First-principles data

| Compound | Space group | System | Theory | Remark | Result |
|---|---|---|---|---|---|
| PbCdSeTe | P3m1, No. 156 | under 4.5 GPa pressure | LDA | doubtful: the gap is so narrow that the bands may be crossed or inverted | calculated band-gap energy 0.0 eV |
| ordered Hf0.5Zr0.25Ti0.25N | Pmmm, No. 47 | - | HSE | - | electronic DOS in a window of about ±0.2 eV centered on the Fermi energy 0.296 states/eV per atom |
| W3NbC2Si2 | P3m1 | - | GGA-PBEsol | - | lowest q = 0 optical phonon frequency ν_opt (minus sign if imaginary) 78.89 1/cm |
| LiTa2NbO8 | Cm | - | SCAN+rVV10 | - | volume per atom 13 Å^3/atom |
| Ni3PdSi4 | Amm2, No. 38 | - | r2SCAN+rVV10 | - | volume per atom 12 Å^3/atom |
| SnGe5 | P3m1, No. 156 | under 4.5 GPa pressure | r²SCAN | - | electronic DOS in a window of about ±0.2 eV centered on the Fermi energy 0.022 states/eV per atom |
| CsKCa2P2 | P4mm | - | HSE | - | calculated band-gap energy 2.1 eV |
| zinc-blende SiGe | F-43m | +1% uniaxial strain along [110] | r²SCAN | - | crystallographic density Dx 3.902 g/cm^3; mean nearest-neighbour distance 2.401 Å; shortest Si nearest-neighbour distance 2.401 Å; maximum first-shell bond length around silicon 2.410 Å; mean lateral strain ε_lat -0.186 % |
| zircon-type lutetium orthovanadate | I41/amd, No. 141 | - | HSE06+BSE | doubtful | EB of the lowest-lying direct exciton 1.039 eV; RI at 589 nm (incl. excitons) 2.197 |
| ordered Cs0.5Rb0.5LiZnS2 | C2, No. 5 | - | HSE | - | formation energy from the elements -1.2 eV atom⁻¹ |
| Au4AgBa2As3 | P-4m2, No. 115 | fixed Ba2AgAu4Sb3 cell | PET-OMAD-S (machine-learned potential) | without LO-TO splitting | maximum zone-center phonon frequency (no LO-TO splitting) 143 1/cm |
| YOI | Pmmn | - | SCAN+rVV10 | - | volume per atom 27 Å^3/atom |
| CaCuMgSi2 | I-4m2 | - | MS-PBEl | - | formation energy from the elements -0.3 eV atom⁻¹ |
| MAX-phase GaTa2C | - | - | r2SCAN+SOC | - | electronic DOS in a window of about ±0.2 eV centered on the Fermi energy 0.383 states/eV per atom |
| K2NiF6 | Fm-3m | - | DD-RSH-CAM | - | calculated minimum vertical band gap 8.340 eV |
| ordered TiSb0.5P0.5 | P63/mmc, No. 194 | - | r²SCAN | - | electronic DOS in a window of about ±0.2 eV centered on the Fermi energy 0.355 states/eV per atom |